First-principles data

* Sb4AsTe4Br, two-dimensional crystal: PBE (remark: doubtful) EA 4.29 eV